Q: What does r2SCAN+rVV10 give for MoO2Cl2 adsorbed on a full inhibitor layer of (dimethylamino)trimethylsilane (bound by SiMe3(NMe2) → SiC5H14N* + ½ H2; 2.0 per nm²), less one molecule per cell, on uncovered t-W2N(001), β-Mo2N prototype (cell footprint 1.46 nm²) (remark: a better pose may have been missed; its electronic state is in doubt; the slab has a lower form)?
A: The shortest distance from the molecule's Cl to the surface's W is 2.47 angstrom, the shortest distance from the molecule's O to the surface's W is 1.90 angstrom, the precursor Mo height relative to the top of the undisturbed layer (highest heavy atom) is -2.8 angstrom and the total Bader charge of the adsorbed molecule is -1.75 e.

Task: estimate the r2SCAN+rVV10 result for Si2Cl6 adsorbed on a full inhibitor layer of aniline (bound by aniline → C6H6N* + ½ H2; 2.7 per nm²), less one molecule per cell, on bare W(110) surface (cell footprint 1.48 nm²).
Answer: shortest distance from the molecule's Cl to the surface's W 3.16 angstrom, precursor Si height relative to the top of the undisturbed layer (highest heavy atom) 2.0 angstrom and total Bader charge of the adsorbed molecule -0.13 e